Simulation summary

* extra O atom at an interstitial site near the amorphous Al₂O₃/amorphous In₃GaZn₂O₈ interface, 2.5 Å into the amorphous In3GaZn2O8 from interface 2, bonded to 1 Ga + 2 In + 1 Zn at charge +1, bonded to 3 In + 1 Zn at charge -2: TASK (remark: one site in one model; the same calculation in HSE06 missed its lab check) transition level above valence band of amorphous In3GaZn2O8 (0/-2) 1.03 eV